First-principles data

bare Cu(111), S atom (bonded to 3 O and C) of intact adsorbed MeSO3H, coverage 1.14 per nm²
functional: r2SCAN on r2SCAN+rVV10 geometries
S Bader charge (ground state): 3.15 e
QTAIM charge of S in the presence of the core hole, including the hole's charge: 2.27 e
Bader electron gain ΔN of the adsorbate in response to core ionization (overestimates the transferred charge): 0.42

bare Co(0001), S atom (bonded to H and C, and to 2 Co of the surface) of intact adsorbed MeSH, coverage 1.19 per nm²
functional: r2SCAN on r2SCAN+rVV10 geometries
remark: at best metastable, as a reacted form is lower
S Bader charge (ground state): -0.03 e
QTAIM charge of S in the presence of the core hole, including the hole's charge: -0.26 e
Bader electron gain ΔN of the adsorbate in response to core ionization (overestimates the transferred charge): 0.77

α-cristobalite SiO2(101) with 4.9 single silanols per nm², S atom (in a molecule with no bond to the surface; bonded to H and C; accepting an H bond from O) of intact adsorbed BuSH, coverage 0.61 per nm²
functional: r2SCAN on r2SCAN+rVV10 geometries
S Bader charge (ground state): -0.06 e
QTAIM charge of S in the presence of the core hole, including the hole's charge: -0.06 e
Bader electron gain ΔN of the adsorbate in response to core ionization (overestimates the transferred charge): 0.11

Si (Fd-3m), S on Si's site at the extrinsic stacking fault on (111), charge 0
functional: r2SCAN (VASP)
net atomic charge of S from Bader analysis, site nearest the fault plane: -1.0 e
distance from S on the site closest to the fault plane to its nearest Si neighbor: 2.387 Å
S off-site displacement (site nearest the fault plane): 0.02 Å
QTAIM charge of S at a site remote from the fault: -1.1 e
d<sub>min</sub>(S–Si) far from the fault: 2.447 Å
S off-site displacement (far from the fault plane): 0.01 Å